DFT results

| formula | method | remark | log10(k1/s⁻¹), forward step, T = 200 °C | log10(k1/s⁻¹), forward step, T = 300 °C | log10(k1/s⁻¹), forward step, T = 400 °C | lg(k_rev/s⁻¹) at 300 °C, site-normalised, unit coverages |
|---|---|---|---|---|---|---|
| scission of surface-bound Mo(CH2CHCH2)(CH2CHCH) into surface-bound Mo(CH2CHCH2) and CH2CHCH on Mo(110) | harmonic transition-state theory on RPBE//rev-vdW-DF2 | the barrier may be too low, as DFT didn't follow the whole path | 2.5 | 4.3 | 5.6 | 5.3 |
| the reaction CH2CH2OH* → CHCH2OH* + H* on Ru(0001) | harmonic transition-state theory on rev-vdW-DF2 | this method missed its lab check on barriers | 10.5 | 11.0 | 11.3 | 7.3 |